crystal	case	functional	remark	interlayer binding energy (per interface) [meV/Å²]
7-layer MoS₂ slab with the stacking sequence AbA-BcB-CaC-AbA-BcB-CaC-AbA	stacking order: bottom → top, anions: uppercase	optB86b-vdW	not checked against measurements; this method probably binds layers somewhat too strongly	25.25
a 5-layer stack of InSe in AbbA BccB AbbA CaaC AbbA stacking	sites lettered from the bottom, anions in capitals	DFT (LDA)	not checked against measurements; the LDA lacks long-range dispersion	10.19
5L GaS (AbbA BccB CaaC AbbA BccB stacking)	stacking order: bottom → top, anions: uppercase	rev-vdW-DF2	not checked against measurements; this method probably binds layers somewhat too strongly	15.92
WS₂, 5 layers, stacking sequence AbA/BcB/CaC/AcA/BaB	stacking order: bottom → top, anions: uppercase	optB86b-vdW	not checked against measurements; this method probably binds layers somewhat too strongly	25.18